DFT results

rutile SnO2 (P42/mnm), Y on Sn's site, charge 0, spin 1/2, about Cs symmetry, nucleus: Sn with 6 O at 2.03 to 2.08 Å, 4.96 Å from the atom with the most spin, mean of 2 alike / PBEsol on HSE06 geometries (remark: the isotropic part lacks core polarization) / isotropic ¹¹⁹Sn hyperfine coupling constant A_iso: 20.3 MHz / anisotropic part (A∥ − a)/2 of the ¹¹⁹Sn hyperfine interaction: -0.27 MHz